First-principles data

We ran DFT (PBEsol) on Zr2Sn(0 0 1) (Pnma, orthorhombic) (18.2 Å thick) and found that its work function Φ is 3.35 eV.
When the (0001) surface of CrPt3 (P63/mmc) (6.7 Å film) is calculated with r²SCAN+rVV10, the work function Φ is 5.37 eV.
We ran DFT (r2SCAN) on a slab model of the (110) surface of MoRu3Si2 (~8 Å thick, indexed on the ordered crystal's axes, outermost Ru replaced by Ni) and found that its work function Φ is 4.57 eV.
When Ru6Pt(11-20) (R-3m, rhombohedral) (5.4 Å thick) is calculated with DFT (r2SCAN), the work function Φ is 4.72 eV.